First-principles data

## TiN(111), with a full layer of O in the places of the next N, and H on one O in three, carrying the product of O-H* + MoOCl4 → O-MoOCl3* + HCl, reaction MoOCl3* + H2 → MoHOCl2* + HCl, 0.93 nm² cell
optB88-vdW//r²SCAN+rVV10 results
remark: not checked against measurements; the precursor's own reaction is doubtful; the reference surface relaxed to a lower form
transition-state energy (relative to the separated reactants): 1.00 eV
reaction energy (from the separated reactants to the adsorbed products): 0.47 eV
reaction energy (from the separated reactants to the separated products): 0.95 eV
desorption energy of the gaseous product: 0.48 eV

## amorphous HfO2 with 6.7×10¹⁴ OH/cm², reaction [C7H5O2]* + HfCl4 → Cl* + [C7H5O2]HfCl3* at a full inhibitor layer of benzoic acid (bound by PhCOOH + OH* → C7H5O2* + H2O; 5.0 per nm²), 1.19 nm² surface unit cell
rev-vdW-DF2//r²SCAN+rVV10 results
remark: not checked against measurements; from a constrained structure, not a true saddle; one patch of a glass that a learned potential made
transition-state energy (relative to the separated reactants): 3.38 eV
activation barrier (from the adsorbed state): 3.76 eV

## bare (110) face of tungsten, reaction Hf(MeCp)2Me(OMe) → Hf(MeCp)2(OMe)* + Me* (Hf(MeCp)2Me(OMe) = methoxo(methyl)bis(methylcyclopentadienyl)hafnium) at a full inhibitor layer of aniline (bound by aniline → C6H6N* + ½ H2; 2.7 per nm²), 1.48 nm² surface unit cell
optB88-vdW//r²SCAN+rVV10 results
remark: not checked against measurements; from a constrained structure, not a true saddle; its electronic state is in doubt
transition-state energy (relative to the separated reactants): 2.10 eV
activation barrier (from the adsorbed state): 3.28 eV
shift of the transition-state energy by the inhibitor (inhibited less uninhibited surface, each at its best site): 4.51 eV

## amorphous SiO2 with 4.1 OH per nm², reaction O-[C10H23Si]* + HfCp(NMe2)3 → O-Hf(C5H5)(NMe2)2* + [C10H23Si]NMe2 (HfCp(NMe2)3 = (cyclopentadienyl)tris(dimethylamido)hafnium) at a full inhibitor layer of (dimethylamino)dimethyl(octyl)silane (bound by SiMe2(nOct)(NMe2) + H* → SiC10H23* + C2H7N; 2.8 per nm²), less one molecule per cell,, 1.45 nm² cell
rev-vdW-DF2//r²SCAN+rVV10 results
remark: not checked against measurements; one patch of a glass that a learned potential made; the reference layer relaxed to a lower form; the slab has a lower form
transition-state energy (relative to the separated reactants): 2.24 eV
activation barrier (from the adsorbed state): 3.02 eV
reaction energy (from the separated reactants to the adsorbed products): 1.05 eV
reaction energy (from the separated reactants to the separated products): 0.10 eV

## bare Ru(0001), reaction Ru(tmm)(CO)3 → Ru(tmm)(CO)3* (between the inhibitors; Ru(tmm)(CO)3 = tricarbonyl(trimethylenemethane)ruthenium) at a full inhibitor layer of (3-aminopropyl)triethoxysilane (bound by APTES → SiC9H22NO3* + ½ H2; 1.3 per nm²), 1.57 nm² cell
r²SCAN+rVV10 results
remark: not checked against measurements; the top may be a constrained point on the way into the layer
transition-state energy (relative to the separated reactants): -0.32 eV
activation barrier (from the adsorbed state): 0.29 eV